Calculated properties

## O dangling bond backed by one Si near the amorphous SiO2/monolayer MoS2 interface, 0.5 Å into the amorphous SiO2 from interface 1
HSE06+D3(BJ) results
remark: one site in one model; a metastable level; includes a wider rearrangement of the stack; not converged with the cell's size; this method missed its lab check
vertical level above valence band of monolayer MoS2 (charge +1 to 0): 1.85 eV
ionic relaxation energy in charge state 0 after a vertical transition from charge state +1: 0.60 eV
vertical level above valence band of monolayer MoS2 (charge 0 to +1): -0.02 eV
ionic relaxation energy in charge state +1 after a vertical transition from charge state 0: 1.28 eV
mass-weighted structural difference between the equilibrium geometries in charge states +1 and 0: 16.3 amu^½ Å

## V_S near the a-HfO2/1L-MoS2 interface, 1.5 Å into the monolayer MoS2 from interface 2, at a site bonded to 3 Mo
HSE06+D3(BJ) results
remark: one site in one model; a broken-symmetry spin state; this method missed its lab check
vertical level above valence band of monolayer MoS2 (charge -1 to -2): 2.21 eV
ionic relaxation energy in charge state -2 after a vertical transition from charge state -1: 0.22 eV
vertical level above valence band of monolayer MoS2 (charge -2 to -1): 1.82 eV
ionic relaxation energy in charge state -1 after a vertical transition from charge state -2: 0.17 eV
mass-weighted structural difference between the equilibrium geometries in charge states -1 and -2: 5.3 amu^½ Å

## dangling bond on an O atom bonded to two Al, near the interface between amorphous Al2O3 and 1L MoS2, 1.2 Å into the amorphous Al2O3 from interface 1
HSE06+D3(BJ) results
remark: one site in one model; a metastable level; this method missed its lab check; includes rebonding
vertical level above valence band of monolayer MoS2 (charge 0 to -1): 1.90 eV
ionic relaxation energy in charge state -1 after a vertical transition from charge state 0: 1.59 eV
mass-weighted structural difference between the equilibrium geometries in charge states 0 and -1: 13.0 amu^½ Å